stannite-type CuMn$_2$InSe$_4$ (space group I$\bar{4}$2m, tetragonal), -1% uniaxial strain parallel to [110] / r2SCAN meta-GGA / magnetic moment per atom 0.00 μB per atom
PuB$_{12}$ (space group Fm$\bar{3}$m, cubic), +2% uniaxial strain parallel to [001] / DFT (PBEsol) / DOS within ~0.4 eV of E$_F$ 0.265 states/eV per atom / spin polarisation near the Fermi level 32.73 % / largest atomic spin magnetic moment 4.008 μ_B / strain energy 4.179 meV atom⁻¹ / uniaxial tensile stress (negative in compression) 8.327 GPa